1. 4H-silicon carbide, Cl–Ti defect pair (Cl_{C}–Ti_{Si}), 4H polytype, charge 0, spin 1/2, on the quasi-cubic site of C and the quasi-cubic site of Si, about Cs symmetry, nucleus: C with 3 Si at 1.84 to 1.87 Å and 1 Ti at 1.96 Å, 1.96 Å from the atom with the most spin: DD-PBE0 on HSE06 geometries (remark: the ground state is unsure) isotropic HFCC for ¹³C -8.41 MHz, b(¹³C) (where A∥ = a + 2b) 0.71 MHz, N↑ − N↓ in the atom's Voronoi cell -0.009 electrons